DFT results

Formula	Space group	Theory	Remark	Net moment [μB per atom]
Mo2Sc18SeO36	P-3, trigonal	r2SCANh	-	0.00
Zn3Ni2La	P6/mmm, hexagonal	r2SCAN meta-GGA	-	0.00
Cs16TeF15	Fm-3m, cubic	r2SCAN meta-GGA	-	0.00
Fe7Re2	P-3m1, trigonal	r2SCAN meta-GGA	-	1.83
Bi3Rb2	Immm, orthorhombic	r2SCAN meta-GGA	-	0.00
Ti8La8Sb7PO48	P312, trigonal	HSEsol	-	0.00
LiNi5Si3	P63/mcm	r2SCAN meta-GGA	-	0.00
MgCs4Br6	R-3c, rhombohedral	r2SCAN+rVV10	-	0.00
MgNi3C	Pm-3m	GGA-PBEsol	-	0.00
RuMgO4	P2/c, monoclinic	r2SCAN+rVV10	-	0.00
Li3Sb	Fm-3m	r2SCAN+rVV10	-	0.00
ordered Bi2Te2.5S0.5	Cm, monoclinic	r2SCAN+rVV10	-	0.00
anti-CdI2-type dititanium oxide	-	r2SCAN+rVV10	-	0.00
MoMnN2	Pbcm, orthorhombic	r2SCAN meta-GGA	-	0.00
YZr	Pbcm	r2SCAN meta-GGA	-	0.10
VCa3NaN4	P-1, triclinic	r2SCAN meta-GGA	-	0.00
NiCuO2	C2/m, monoclinic	r2SCAN+U	-	0.00
CdSbBr	P2_1/m, monoclinic	rev-vdW-DF2	-	0.00
Al3Zr5C	P6_3/mcm, hexagonal	GGA-PBEsol	-	0.00
TbB	Cmcm, orthorhombic	r2SCAN+D4	4f moments left out	0.00
Bi3SmO4Cl4	P4mm, tetragonal	HSE06 hybrid DFT	4f moments left out	0.00
In32PtAs7P24	Cmm2, orthorhombic	r2SCAN+rVV10	-	0.00
Ag8HgCd3Zn12Ga8S32	P1	r2SCANh	-	0.00
TaCoTe2	P2_1/c, monoclinic	optB88-vdW	-	0.00
ZrHf5N6	C2/m, monoclinic	r2SCAN meta-GGA	-	0.00
Ni2MgGe2	Cmcm, orthorhombic	r2SCAN meta-GGA	-	0.00
SbTe3	P4/mmm, tetragonal	r2SCAN+rVV10	-	0.00
Zn2CaN2	P-3m1, trigonal	HSE06+D3	-	0.00
Co2PrAs2	I4/mmm, tetragonal	r2SCAN meta-GGA	4f moments left out; the magnetic order is undecided	0.38
PtHf44B90	Cmmm, orthorhombic	GGA-PBEsol	-	0.00
Ga2PdTm	Cmcm, orthorhombic	r2SCAN meta-GGA	4f moments left out	0.00
Pd5Li2Te	I4/mmm, tetragonal	r2SCAN meta-GGA	-	0.00